Computed values

1. cubic BN [F-43m, cubic], C_B–C_B, charge -1, spin 1/2, about C1 symmetry, nucleus: B with 4 N at 1.47 to 1.58 Å, 2.86 Å from the atom with the most spin: HSE06 hybrid DFT (remark: this charge is never the stable one; in a test radical the isotropic part was over 25% off the all-electron value) isotropic ¹¹B hyperfine coupling constant -8.95 MHz, ¹¹B anisotropic hyperfine constant b (A∥ = a + 2b) 1.57 MHz